- AgZnPS4 (I-4): PET-OMat-S+D3(BJ) (machine-learned potential) formation energy -0.44 eV/atom
- Ta2NbN3 (P-6m2): GGA-PBEsol formation energy -1.37 eV/atom